{"formula": "iron disilicide (FeSi2)", "sg": "C2/m, no. 12", "xc": "r²SCAN", "transverse speed of sound in a polycrystal [km/s]": 4.963, "elastic Debye temperature [K]": 713.3, "experimental value": "FeSi2 (Cmce): Debye temperature 613 K (calorimetric)"}
{"formula": "GeNi6Sc4Si", "sg": "P-3m1, no. 164", "case": "+1.6% uniaxial deformation along [11-20], cell otherwise fixed", "xc": "r²SCAN", "mean distance to the nearest neighbour [Å]": 2.527, "shortest distance from Ge to its first shell of neighbours [Å]": 2.458, "longest distance from Ge to its first shell of neighbours [Å]": 2.466}
{"formula": "Pb5S2SeTe2", "sg": "I4mm, no. 107", "case": "pressurized to 2 GPa", "xc": "LDA", "electron effective mass [electron masses]": 1.13}
{"formula": "NO2PbSb", "sg": "P4/mmm, no. 123", "xc": "LDA", "volume [Å³ per atom]": 13.0}
{"formula": "CdGeAs2", "sg": "Amm2", "xc": "PET-OMAD-S (machine-learned potential)", "volume [Å³ per atom]": 25.6}
{"formula": "C16H6Cl2N4", "sg": "P2_1/c, no. 14", "case": "pressurized to 4 GPa", "xc": "rVV10", "lowest optical phonon at the zone centre (negative if imaginary) [cm⁻¹]": 30.97}
{"formula": "h-BN-type zinc oxide", "xc": "GGA-PBEsol", "electron effective mass [electron masses]": 0.16, "experimental value": "ZnO (wurtzite, P63mc): electron mass 0.28 m_e (isotropic)"}
{"formula": "GaN2NiTi4", "sg": "P-6m2, no. 187", "xc": "rSCAN", "density of states within about 0.2 eV of the Fermi level [states/eV per atom]": 0.693}
{"formula": "CCl2F3I", "sg": "Cmce, no. 64", "case": "under uniaxial strain of -1.2% in the [001] direction", "xc": "r2SCAN+D3(BJ)", "lattice constant a [Å]": 6.918, "lattice constant b [Å]": 8.037, "lattice constant c [Å]": 21.08, "density [g/cm³]": 3.024, "mean distance to the nearest neighbour [Å]": 1.783, "shortest distance from F to its first shell of neighbours [Å]": 1.310}
{"formula": "LaNi2TaO6", "sg": "R3", "xc": "TASK", "magnetic moment [μB per atom]": 0.00}
{"formula": "Cd4HgS3Te2", "sg": "Cm, no. 8", "xc": "GGA-PBEsol", "volume [Å³ per atom]": 28.3}
{"formula": "Cd2Mg3S3Se2", "sg": "Imm2, no. 44", "case": "(010)-plane biaxial strain: +0.8%", "xc": "optB88-vdW", "remark": "doubtful", "hole mass (harmonic mean over directions) [m_e]": 0.510}
{"formula": "C15 Co2Y", "case": "(111)-plane biaxial strain: -0.8%", "xc": "GGA-PBEsol", "magnetic moment [μB per atom]": 0.53, "experimental value": "unstrained Co2Y (amorphous): saturation moment per atom 1.07 μB (approximate, moment per Co atom)"}
{"formula": "trizinc diantimonide (Zn3Sb2)", "sg": "C2/m, no. 12", "case": "(010)-plane biaxial strain: +1.2%", "xc": "LDA", "energy relative to the unstrained cell [meV/atom]": 2.308, "mean in-plane stress, positive in tension [GPa]": 1.325}
{"formula": "ScGaWO6", "sg": "P-31c", "xc": "rSCAN", "remark": "doubtful", "electron effective mass [electron masses]": 1.00}
{"formula": "CaMnO6W", "sg": "P312, no. 149", "xc": "vdW-DF-C09", "remark": "doubtful: it includes the strain energy of another functional's geometry", "formation energy [eV per atom]": -2.54}